DFT results

In3AlSb4 in P-43m, no. 215 by PET-OMAD-S (machine-learned potential) -> E_f -0.08 eV atom⁻¹
Sc3AgN in Pm-3m, no. 221 by DFT-PBEsol -> E_f -0.97 eV atom⁻¹
InGa2PSb2 in I-4m2, no. 119 by DFT (LDA) -> E_f -0.13 eV atom⁻¹
InGaBAs3 in Imm2, no. 44 by DFT-r2SCAN -> E_f -0.08 eV atom⁻¹
HfAu2Al in Fm-3m, no. 225 by PET-OMAD-S (machine-learned potential) -> E_f -0.54 eV atom⁻¹
TiNbMoRh in F-43m by DFT-PBE -> E_f -0.41 eV atom⁻¹
ZrTaN2 in P-6m2, no. 187 by DFT-PBE -> E_f -1.39 eV atom⁻¹
NaCl-type ScSe by SCAN -> E_f -1.78 eV atom⁻¹
LiNi2Sn in Fm-3m, no. 225 by DFT-PBEsol -> E_f -0.28 eV atom⁻¹
Sc2BSi2 in I4/mmm, no. 139 by DFT-r2SCAN -> E_f -0.12 eV atom⁻¹
Ti2CuAl in P4/mmm by DFT-r2SCAN -> E_f -0.27 eV atom⁻¹
TaAl in P-3m1, no. 164 by DFT-PBEsol -> E_f -0.01 eV atom⁻¹ [observed: TaAl (phase not stated): formation enthalpy -19.2 kcal/mol (298 K)]
Ni3PtAl4 in Im-3m by DFT-PBEsol -> E_f -0.73 eV atom⁻¹
Ti2CGa MAX phase by vdW-DF-C09 (remark: doubtful: it includes the strain energy of another functional's geometry) -> E_f -0.87 eV atom⁻¹
SnP3 in R-3m, no. 166 by DFT (LDA) -> E_f -0.05 eV atom⁻¹
cubic antiperovskite La3AlN by RPBE -> E_f -0.78 eV atom⁻¹